Computed values

| Compound | System | Theory | Remark | Zinc-67 quadrupolar coupling C_Q [MHz] | Quadrupolar asymmetry parameter ηQ |
|---|---|---|---|---|---|
| InGaZnO4 quenched into the amorphous state at 3 K ps⁻¹ | Zn atom (bonded to 4 O; 3.82 Å from the defect) (the higher in coupling of 2 such) at an O vacancy holding two H (charge 0; as two H on metals; the missing O was bonded to 2 In, 1 Ga and 1 Zn; nearest metals Ga at 1.7 Å, Zn at 2.0 Å, In at 2.2 Å, In at 2.6 Å and Zn at 3.3 Å) | r²SCAN | such values missed their lab check; a learned potential made the glass | 26.6 | 0.46 |